Simulation summary

r2SCAN gives Hf at the Ti position (Hf_{Ti}) in L12 TiCo3 (Pm-3m, no. 221) (1 in 8) (remark: doubtful) a lattice constant a of 3.604 angstrom, a doped-site bond distance d_avg, averaged over the 12 nearest neighbours of 2.606 angstrom and a ΔV/V (per-atom volumes) of 1.316 %.